formula  system  functional  remark  transition level above valence band of amorphous Si3N4 (-1/-2) [eV]
interstitial silicon near the interface of SiO2 on Si3N4  interface 2, 6.6 Å deep in a-Si3N4, charge +4 bonded to 4 N, charge -2 bonded to 1 H + 2 N + 1 Si  r2SCAN  one site in one model; a metastable level in HSE06; includes a wider rearrangement of the stack; the defect moves or rebonds away from this site; not converged with the cell's size; its depth differs with its charge; the same calculation in HSE06 missed its lab check  2.35